First-principles data

Within r2SCAN meta-GGA, an In atom (bonded to 6 O; to 5 O without the defect; 3.40 Å from the defect) at an O vacancy holding two H (charge 0; as two H on metals; the missing O was bonded to 1 In, 1 Ga and 2 Zn; nearest metals Ga at 1.9 Å, Zn at 2.1 Å, Zn at 2.1 Å, In at 2.4 Å and Zn at 3.3 Å) in amorphous In-Ga-Zn oxide (In:Ga:Zn = 2:1:3) (remark: such values missed their lab check, which had only other elements; a learned potential made the glass) is found to have a ¹¹⁵In nuclear quadrupole coupling constant (C_Q) of 400 MHz and a ηQ of 0.34.

Within LAK on r2SCAN geometries, an O atom (bonded to 3 Ga at 1.80 to 1.99 Å) in melt-quenched amorphous InGaZnO₄ (quench rate 270 K/ps) (defect-free, melt-quenched sample 7) (remark: such values missed their lab check; a learned potential made the glass) is found to have an electric quadrupole coupling constant C_Q of the O-17 nucleus of 4.22 MHz.

the dissociation of adsorbed CH₃CH(CH₂)CH₃ into adsorbed CH₃CH(CH)CH₃ and H on the Al/Ni-terminated NiAl(110) surface was studied in RPBE//rev-vdW-DF2 (remark: not checked against measurements), where its ΔrE for separately adsorbed species equals 0.46 eV.

the gas-phase reaction MoF5(hmds) → MoF5 + hmds (hmds: bis(trimethylsilyl)amido) was studied in ωB97M(2)//PBE0-D3(BJ) (remark: not checked against measurements), where its BDE at 298 K equals 262.1 kJ/mol.

Within HSE06 hybrid DFT, Al on C's site in C (space group Fd-3m) (charge +1, spin 1, about C3v symmetry, nucleus: C with 4 C at 1.53 to 1.54 Å, 3.73 Å from the atom with the most spin, mean of 6 alike) (remark: probably depends on the cell's size) is found to have an isotropic ¹³C hyperfine coupling constant of 1.11 MHz, an axial component b of the carbon-13 hyperfine tensor (A∥ = a + 2b) of 0.94 MHz, a net unpaired spin inside the atomic Voronoi polyhedron of 0.011 electrons, a s-orbital spin population in the atom's PAW sphere of 0.001 electrons and a net p-electron spin within the atom's projector augmented-wave sphere of 0.008 electrons.

Within r2SCAN with spin–orbit coupling, ScNi₄Sn (space group #216) (geometry optimized at the r²SCAN level) is found to have a ballistic-limit conductance per cross-sectional area, current crossing the (001) plane of 0.476 ×10¹⁵ S/m², a ballistic-limit conductance per cross-sectional area, current crossing the (110) plane of 0.505 ×10¹⁵ S/m² and a ballistic-limit conductance per cross-sectional area, current crossing the (111) plane of 0.515 ×10¹⁵ S/m².

Within optB88-vdW//r2SCAN+rVV10, bis(ethylcyclopentadienyl)ruthenium adsorbed on a full inhibitor layer of N,N-dimethylaniline (bound by PhNMe2 → C8H10N* + ½ H2; 1.9 per nm²) on bare Ru(0001) (1.57 nm² cell) (remark: not checked against measurements) is found to have an energy of molecular adsorption, with negative values meaning bound of -0.98 eV.

Within DFT (PBEsol), randomly placed Si vacancies in WSi2 (space group I4/mmm) (5.8 per 100 lattice sites, or 9% of the Si sites) is found to have a typical W–W nearest-neighbor distance of 3.13 Å, a typical interatomic distance from tungsten to the closest silicon atom of 2.56 Å and a typical Si–Si nearest-neighbor distance of 2.57 Å.

Vacancy-mediated Ir diffusion in Rh (space group #225) (substituting for Rh, as a complex with a vacant Rh site) was studied in PBEsol on r2SCAN geometries (remark: the same calculation in r2SCAN missed its lab check on differences between solutes), where its activation energy for diffusion including vacancy formation, thermal equilibrium vacancies equals 4.61 eV and its activation energy of diffusion at a fixed vacancy concentration equals 2.44 eV.

Mn diffusing interstitially in TiAlN₂ (space group #141) (ordered phase of the alloy) was studied in r2SCAN meta-GGA, where its manganese Bader net charge in the minimum-energy state equals -0.17 e, its magnetic moment of Mn in the lowest-energy state equals 1.58 μB, its relaxation volume in the lowest-energy state equals 20.2 Å^3, its minimum Mn-N distance in the ground state equals 1.84 Å, its minimum Mn-Al distance in the ground state equals 2.13 Å and its minimum Mn-Ti distance in the ground state equals 2.28 Å.

Within harmonic transition-state theory on RPBE//rev-vdW-DF2, the surface reaction TaCl* + H* → Ta* + HCl* on the Si-terminated TaSi₂(101̄2) surface is found to have a lg(kf/s⁻¹) at 200 °C, site-normalised, unit coverages of -18.3, a lg(kf/s⁻¹) at 300 °C, site-normalised, unit coverages of -12.8, a lg(kf/s⁻¹) at 400 °C, site-normalised, unit coverages of -9.0 and a log10(k_rev/s⁻¹) at 300 °C, per site at unit coverages of 8.9.

Within optB88-vdW//r2SCAN+rVV10, the reaction [C5H9O2]* + Ru(EtCp)2 → EtCp* + [C5H9O2]Ru(EtCp)* (Ru(EtCp)2 = bis(ethylcyclopentadienyl)ruthenium) at a full inhibitor layer of pivalic acid (bound by tBuCOOH → C5H9O2* + ½ H2; 3.9 per nm²) on clean TiN(100) (1.78 nm² of surface per supercell) (remark: not checked against measurements; from a constrained structure, not a true saddle; its electronic state is in doubt; the reference layer relaxed to a lower form) is found to have a barrier height measured from the adsorbed state of 10.31 eV.

Within ωB97M-V//ωB97X-D3(BJ), the gas-phase dissociation LaI2(OH)⁺ (rearranged) → LaI2 + OH⁺ (remark: not checked against measurements) is found to have a dissociation energy (T = 0 K) of 10.34 eV.

Within r2SCAN+rVV10, P42/nmc tetragonal Hf₀.₅Zr₀.₅O₂, Ga on 6.25% of cation sites, compensating O vacancies on 1.56% of O sites (εxx = εyy = +3% referred to the polar phase's (111) plane, this phase's own lowest-energy orientation, one SQS realization, Hf₁₅Zr₁₅Ga₂O₆₃) (remark: not checked against measurements; the tetragonal cell is distorted, and is tetragonal only on average) is found to have an average ion-clamped dielectric constant ε∞ of 4.78.

Pbcn-phase HfO₂ with Sc and Nb substituting 12.5% and 12.5% of the cations, respectively (fully relaxed, single Hf₂₄Sc₄Nb₄O₆₄ SQS) was studied in HSE06 on r2SCAN+rVV10 geometries (remark: not checked against measurements), where its total energy relative to the ferroelectric orthorhombic phase (Pca21) equals -30.9 meV per formula unit.

An O atom (bonded to 1 Hf at 2.08 Å and 3 Mo at 2.11 to 2.34 Å; 1.4 Å outside the electrode's outer plane) in a stack of m-HfO₂(010) between two Mo(110) contacts (5.6 extra O/nm²) was studied in r2SCAN meta-GGA (remark: one small model of the interface), where its q_Bader(O) in the ground state equals -1.27 e.

Within RPBE on r2SCAN+rVV10 geometries, a shorted MIM structure with iridium-terminated IrAl(001) plates and a (001)-oriented P4mm BaTiO₃ insulator (16 cation planes thick, ending in TiO2 below and BaO above, CsCl-type IrAl strained to fit the film, abrupt single-domain model, at the bottom electrode) (remark: the same calculation in r2SCAN+rVV10 missed its lab check; the electrode is strained by up to 6.2%; a band edge may be pinned at the Fermi level; carriers spilled into the film in r2SCAN+rVV10, so barriers and fields reflect a pinned band edge, not the interface; includes any change in the interface's bonding) is found to have an n-type Schottky barrier for P away from the electrode relative to P toward it of 0.41 eV.

Within r2SCAN meta-GGA, an O atom (bonded to 4 In; 3.37 Å from the defect) at interstitial H (charge +1; as a hydroxyl; nearest metals In at 2.9 Å, In at 2.9 Å, In at 2.9 Å, In at 3.1 Å and In at 3.1 Å) in non-crystalline In₂O₃ (remark: not checked against measurements; a learned potential made the glass; without the cell's charged background, about 0.2 eV higher per unit of positive charge; with the core hole its sign may differ) is found to have an initial-state chemical shift of the O 1s binding energy from its mean in the defect-free film of 0.27 eV and an initial-state O 1s core-level binding energy shift relative to the same atom in the defect-free structure of -0.04 eV.

An In atom (neighbours O at 2.06, 2.15, 2.18 and 2.26 Å; H at 1.94 Å; nearest metal Ga at 2.95 Å; 1.94 Å from the defect) at an O vacancy holding two H (charge 0; as two H on metals; the missing O was bonded to 2 In and 1 Zn; nearest metals In at 2.1 Å, In at 2.1 Å, Zn at 2.2 Å, In at 3.2 Å and Zn at 3.2 Å) in amorphous indium gallium zinc oxide with an atomic ratio of In:Ga:Zn = 5:1:3 was studied in LAK on r2SCAN geometries (remark: such values missed their lab check, which had only other elements; a learned potential made the glass), where its ¹¹⁵In nuclear quadrupole coupling constant (C_Q) equals -197 MHz and its ηQ equals 0.77.

Tetrakis(dimethylamido)hafnium adsorbed on a full inhibitor layer of aniline (bound by aniline + OH* → C6H6N* + H2O; 3.9 per nm²), less one molecule per cell, on non-crystalline Ta₂O₅ with 4.7 surface OH groups per square nanometer (1.27 nm² supercell, gas pressure 10 Pa) was studied in transition-state theory on optB88-vdW//r2SCAN+rVV10 (remark: not checked against measurements; one patch of a glass that a learned potential made; the slab has a lower form; with estimated vibrations), where its base-10 logarithm of the equilibrium fractional coverage of the intact adsorbate at 250 °C, without reactions equals -6.4.

Mo (space group #229) ((112)[1̄1̄1] shear at a constant hydrostatic pressure of 4 GPa, other stress components relaxed, stress and strain relative to the hydrostatic state) was studied in RPBE, where its true stress in shear at 1.4% strain equals 1.85 GPa, its true stress in shear at 3.5% strain equals 4.59 GPa, its true stress in shear at 7% strain equals 8.73 GPa, its true stress in shear at 10.5% strain equals 12.3 GPa, its true stress in shear at 14% strain equals 14.6 GPa and its true stress in shear at 17.5% strain equals 15.5 GPa.

Within r2SCAN meta-GGA, theta-phase CuAl₂, (112)[11̄0] symmetric tilt GB, P on Al site (solute concentration at the boundary of 1 atom/0.83 nm²) (remark: not checked against measurements; the fracture surfaces are metastable) is found to have a ΔW_sep per solute atom (Rice-Wang), as-cleaved solute site, negative for embrittlement of -1.18 eV, a change in work of separation per area, solute retained at the site exposed by cleavage of -0.23 J/m² and a free surface segregation energy E_seg (bulk CuAl₂ substitutional reference, solute not moved from its as-cleaved site, exothermic negative) of -1.46 eV.

A Nb vacancy (V_Nb) in Al₃Nb (space group #139) (tetragonal D0_22-ordered, space group I4/mmm (No. 139)) was studied in PBEsol + dilute-defect thermodynamics (remark: not checked against measurements), where its low-temperature effective formation energy at exact stoichiometry equals 1.75 eV.

N at the O position (N_O) in baddeleyite (ZrO₂) (Wyckoff position 4e, coordinated by 3 Zr and 1 O at an average distance of 2.21 Å) was studied in r2SCAN with HSE06 band edges (remark: an unsure finite-size correction; a charge may not be stable; the host's gap may be too narrow; this method missed its lab check), where its ε(+4/+3) − Ev equals 1.32 eV and its Ec − ε(+4/+3) equals 3.89 eV.

Within r2SCAN-D4//ωB97X-D3(BJ), the gas-phase dissociative ionization e⁻ + Ti(OMe)2 → Ti(OMe)⁺ + OCH3 + 2 e⁻ (remark: not checked against measurements) is found to have a thermodynamic threshold energy at 0 K of 10.87 eV.

antipolar Pbca ZrO₂ co-doped with 3.12% Y on the cation sublattice and 1.56% F on the anion sublattice (fully relaxed, single Zr₃₁YO₆₃F SQS) was studied in DFT (PBEsol) (remark: not checked against measurements), where its shortest lattice parameter of the pseudocubic cell equals 5.031 Å, its intermediate pseudocubic lattice constant equals 5.084 Å and its longest pseudocubic axis equals 5.255 Å.

Within r2SCAN ΔSCF, a B interstitial (Bᵢ) in quartz (SiO₂) (space group #154) (charge +1, atom: Si with 3 O at 1.61 to 1.66 Å and 1 Si at 2.33 Å, 2.4 Å from the defect) (remark: such values missed their lab check; the frozen core may make Si's shifts 10 to 20% too large) is found to have a ΔEB(Si 2p) relative to the perfect crystal of 0.03 eV, an initial-state contribution to the Si 2p core-level shift relative to the perfect crystal of 0.50 eV and a screening contribution to the Si 2p binding-energy shift with respect to the pristine crystal of -0.47 eV.

Within B3LYP-D4/C-PCM with no outer waters, [Sr(C₆H₅O₇)(H₂O)₅]⁻ dissolved in water (dodecahedral, singlet, ligand bound by 1 alcohol OH and 2 carboxyl O, protonated at coordinated alcohol O; ligand, in any protonation state: citrate) is found to have an O–H bond length of the H with the most positive partial charge of 0.969 Å, a zero point energy EZP of 608.1 kJ/mol and a coordination number of Sr of 8.

Within PBEsol on r2SCAN geometries, vacancy-mediated Mo diffusion in CoSi₂ (space group #225) (substituting for Co, as a complex with a vacant Co site) (remark: the same calculation in r2SCAN missed its lab check; a structure wasn't relaxed in its final electronic state; an upper bound) is found to have an activation energy of diffusion at a fixed vacancy concentration of 1.50 eV.

Within spin-polarized r2SCAN+rVV10 on geometries relaxed without spin, tetragonal (P4mm) PbTiO₃(001) sandwiched between short-circuited Pd(001) electrodes (16 cation planes thick, ending in TiO2 below and PbO above, fcc Pd strained to fit the film, abrupt single-domain model) (remark: not checked against measurements) is found to have a net energy change on reversing the polarization from down to up of -0.88 J/m².

the gas-phase reaction SiH3(SMe) → SiH2 + MeSH was studied in PBE0-D3(BJ) (remark: not checked against measurements; the saddle lies below the separated products), where its single-step barrier height in enthalpy at 298 K equals 235.9 kJ/mol and its ΔS‡ (298 K, 1 bar), one step equals 4 J/(mol K).

An O atom (bonded to 1 In and 3 Zn; 3.71 Å from the defect) at interstitial H (charge +1; as a hydroxyl; nearest metals Zn at 2.3 Å, In at 2.7 Å, Zn at 2.7 Å, Zn at 2.8 Å and In at 2.8 Å) in amorphous In-Zn oxide (In:Zn = 1:3) was studied in r2SCAN meta-GGA (remark: such values missed their lab check; a learned potential made the glass), where its electric quadrupole coupling constant C_Q of the O-17 nucleus equals 2.38 MHz and its ηQ equals 0.41.